First-principles data

r²SCAN+rVV10 predicts that BaErAgTe3 (space group Cmcm) has a volume of 31.6 Å³/atom. r2SCAN gives Sc2UO6 (space group P42/mnm) an electrons per atom (filled shells, Sc 3d) of 1.1, a band centre from the valence band top (filled shells, Sc 3d) of -2.57 eV, an electrons per atom (filled shells, U 6d) of 1.6, a band centre from the valence band top (filled shells, U 6d) of -3.34 eV, an electrons per atom (filled shells, U 5f) of 2.4 and a band centre from the valence band top (filled shells, U 5f) of -1.90 eV. r2SCAN gives Ba6SrIr (space group C2/c) a nearest neighbours (Ba–Ir) of 3.04 Å and a nearest neighbours (Ba–Sr) of 4.52 Å. r2SCAN predicts that Mg6RuGa2 (space group P-62m) has a log moment slope with log volume of 0.07 and a hydrostatic bulk modulus of 60.6 GPa. r2SCAN predicts that ScAuZn (space group Immm) has a formation energy of -0.64 eV/atom. r2SCAN gives ordered Hf0.5Zr1.5Au (space group P4mm) (remark: metallic, and in good metals electrons carry most of the heat) a bulk over shear modulus of 2.55, a longitudinal sound speed of 4.21 km/s, a transverse sound speed of 2.14 km/s, a mean sound speed of 2.39 km/s, a Debye temperature of 259 K and a minimum lattice thermal conductivity of 0.62 W/(m K). r2SCAN predicts that magnesium bichromate (MgCr2O7) (space group P21) has a density of 2.78 g/cm³. r2SCAN gives Sr3Au4In2Ga2 (space group P-3m1) a width of hyperbolic range of 0.00 eV and a mean interband ε2 from 800 to 2500 nm of 21. r2SCAN gives BaCaMg (space group Imma) a magnetic moment of 0.00 μB/atom. r2SCAN gives TaMnGaC (space group P-3m1) a bulk modulus of 178 GPa. r2SCAN gives Y5ZnGa2 (space group I4/mcm) a mean Bader charge (Y) of 1.35 e, a mean Bader charge (Zn) of -2.62 e and a mean Bader charge (Ga) of -2.06 e. r2SCAN gives bismuth iridate pyrochlore a reflectance (450 nm) of 22 %, a reflectance (550 nm) of 12 %, a reflectance (633 nm) of 9 % and a reflectance (650 nm) of 11 %. r2SCAN gives ThRh3 (space group Pm-3m) (remark: metallic, and in good metals electrons carry most of the heat) a bulk over shear modulus of 2.34, a longitudinal sound speed of 4.71 km/s, a transverse sound speed of 2.46 km/s, a mean sound speed of 2.75 km/s, a Debye temperature of 317 K and a minimum lattice thermal conductivity of 0.80 W/(m K). r²SCAN+U gives NiCr3(OH)6Cl2 (space group R-3m) a quadrupole coupling size (Cr) of 6.26 MHz, a highest NQR line (Cr) of 3.16 MHz, a field gradient Vzz (O) of 9.00 ×10²¹ V/m², a field gradient's asymmetry (O) of 0.19, a quadrupole coupling size (O) of 5.57 MHz and a highest NQR line (O) of 1.66 MHz. r²SCAN+U gives Mn5Sn(PO4)6 (space group P1) a field gradient Vzz (Sn) of -2.22 ×10²¹ V/m² and a field gradient's asymmetry (Sn) of 0.88. r2SCAN gives Sr2Ga3Sn (space group Fmmm) an interband ε2 (0.5 eV) of 42, an interband ε2 (0.75 eV) of 10, an interband ε2 (1 eV) of 12, an interband ε2 (1.25 eV) of 12, an interband ε2 (1.5 eV) of 11 and an interband ε2 (2 eV) of 25.